First-principles data

Formula & Symmetry & System & Functional & Remark & Result \\
\hline
TiRu3RhAl3 & P4mm & - & PBEsol & without LO-TO splitting & ω$_{max}$(Γ) 377 cm-1 \\
tetragonal Fe$_4$NbPt$_5$ & P4/mmm & (101) slab, film 10.8 angstroms in thickness & MGGAC & - & work function 4.57 eV \\
tetragonal CaLa$_4$Te$_5$ & I4/mmm & - & HSE06 & doubtful: it includes the strain energy of another functional's geometry & E$_f$ -1.81 eV per atom \\
Ti5VIr6 & Immm & (001) surface, 18.2 Å film & MS1 & - & density of states within about 0.2 eV of the Fermi energy 0.749 states/eV per atom \\
orthorhombic AlGaO$_2$Sc$_6$ & Fmmm & - & HSE03 & - & computed electronic band gap 0.00 eV \\
hexagonal Fe$_3$In & P6$_3$/mmc & - & MACE-MPA-0 (machine-learned potential) & - & Voigt–Reuss–Hill shear modulus 38.49 GPa; VRH-averaged elastic modulus E 103.2 GPa; C$_{11}$ 151.0 GPa; C$_{12}$ 85.81 GPa; C$_{13}$ 73.11 GPa; C$_{33}$ 212.3 GPa \\
La2ZnIrO6 & P21/c & (010) surface, 5.7 Å film & HSE06 & - & surface energy per unit area 1.27 J m-2 \\
rhombohedral ordered In$_{0.75}$Al$_{0.25}$As & R$\bar{3}$m & neutral Al antisite on the As site (next to 6 In), 32-site supercell & optB88-vdW & - & density of states within about 0.4 eV of the Fermi energy 0.436 states/eV per atom \\
Cs2BaSn2S4 & C2/m & (010) surface, 4.1 Å film & LDA & - & electron affinity (EA) 2.75 eV \\
monoclinic O$_2$Ta & P2$_1$/c & (010) slab, film 9.6 angstroms in thickness & HSE06 & - & average distance from each atom to its closest neighbor 1.921 Å; distance between the top and bottom atomic planes of the slab 9.432 Å; shortest nearest-neighbor distance 1.834 Å \\
Ba8AgAs5 & I-4 & Ge substituting for As (site 1 of 2), 20% Ge & r2SCAN & - & total spin magnetic moment of the cell 1 Bohr magnetons \\
orthorhombic Cu$_2$I$_3$Rb & Pnma & (100) slab, film 13.9 angstroms in thickness & SCAN+rVV10 & - & electron affinity (EA) 2.06 eV \\